First-principles data

Within r²SCAN+rVV10 with HSE06 band edges, a P21/c Ca3WO6(10-1)/I-43m Li3NbO4(110) stack is found to have a hole barrier from the film into the substrate of 0.591 eV and an electron barrier from the substrate into the film of -0.273 eV.